Calculated properties

Task: estimate the ωB97X-D3(BJ) result for gaseous TiCl3I⁺ (doublet, cation of: trichloroiodotitanium).
Answer: I Hirshfeld spin population 0.92